Computed values

Task: estimate the transition-state theory on rev-vdW-DF2//r2SCAN+rVV10 (no better than guessing on published processes) result for the initial uptake of MoCl5 with no inhibitor on bare Mo(110) versus hydroxylated monoclinic HfO2(-111), with 2.3 terminal OH and 2.3 bridging OH per nm² (precursor at 10 Pa) (remark: this method missed its lab check on sticking probabilities; first steps on ideal surfaces, not a film's selectivity; this approach missed its lab check on selectivity; uptake on Mo(110) may be too high; uptake on crystalline HfO2 may be too high).
Answer: log10 of the uptake rate on Mo(110) over that on crystalline HfO2 (250 °C) 0.0, log10 of the uptake rate on Mo(110) over that on crystalline HfO2 (400 °C) 0.0 and log10 of the uptake rate on Mo(110) over that on crystalline HfO2 (550 °C) 0.0